First-principles data

formula, symmetry, system, theory, remark, electron affinity [eV]
barium aluminum arsenide Ba₃AlAs₃, "Cmce, orthorhombic", "(001) surface plane, terminated by Ba over 2 Ba, from the bulk band edges", r2SCAN+rVV10, -, 2.10
aluminum fluoride, "Pm3̄m, cubic", "(110) surface plane, terminated by half a plane of F over AlF, from the bulk band edges", r2SCAN, -, 4.33
Hf₃O₃N₂, "Cm, monoclinic", "(010) surface plane, terminated by Hf₃O₃N₂ over Hf₃O₃N₂, from the bulk band edges", HSE06, -, 1.51
sodalite-type Mg₄P₆N₁₂S, -, "(100) surface plane, terminated by half a plane of P over 2 Mg, from the bulk band edges", HSE06, -, 0.59
C₁₂H₁₂F₄O₈Zn, "P1̄, triclinic", "(101) surface plane, terminated by H (out of HF) over H, half a plane of H₂C₂O₂, F (out of HF) and H₂CF, from the bulk band edges", r2SCAN+rVV10, -, 2.43
magnesium gallium tin nitride MgGa₂SnN₄, "I4̄2m, tetragonal", "(001) surface plane, terminated by half a plane of Ga over 2 N, from the bulk band edges", r2SCAN, -, 3.51
K₂NdP₂S₇, "P2₁/c, monoclinic", "(103̄) surface plane, terminated by KS (out of K₄S₈) over half a plane of S, PS, Nd, P, half a plane of S, K₃S₇ (out of K₄S₈) and 2 S, from the bulk band edges", r2SCAN+rVV10, 4f levels left out, 2.91
Mg2CdZn2Se5, Imm2, "(010) surface, ending in MgSe over MgSe, from the bulk band edges", r2SCAN+rVV10, -, 3.97